Computed values

Rh4Zn3Sb(101) slab in I4/mmm, tetragonal
functional: DFT-r2SCAN
surface formation energy: 1.79 J m⁻²

MgGeP2 in I-42d, (102) surface
functional: DFT-r2SCAN
surface formation energy: 0.84 J m⁻²

SrCd2In(211) slab in Amm2, orthorhombic
functional: DFT-r2SCAN
surface formation energy: 0.68 J m⁻²

ordered Hf0.75Ti0.25O2(1-12) slab in P-1, triclinic
functional: DFT-r2SCAN
surface formation energy: 1.20 J m⁻²

CIF3(111) slab in Cmce, orthorhombic
functional: r2SCAN+rVV10
surface formation energy: 0.09 J m⁻²

Ni2In-type MnPtGa(11-24) slab
functional: DFT-r2SCAN
surface formation energy: 1.37 J m⁻²

ScPtGe(210) slab in Pnma, orthorhombic
functional: DFT-r2SCAN
surface formation energy: 1.49 J m⁻²

Li2Ta3N5(102) slab in C2/m, monoclinic
functional: DFT-r2SCAN
surface formation energy: 1.25 J m⁻²

cubic SrSnO3(210) slab
functional: DFT-r2SCAN
surface formation energy: 1.52 J m⁻²

Sc5AsTe5(20-1) slab in C2/m, monoclinic
functional: DFT-r2SCAN
surface formation energy: 0.47 J m⁻²

CaHgSi2P4 in I-4, (121) surface
functional: DFT-r2SCAN
surface formation energy: 0.66 J m⁻²

Sr2Ga in Pnma, (001) surface
functional: r2SCAN+rVV10
surface formation energy: 0.62 J m⁻²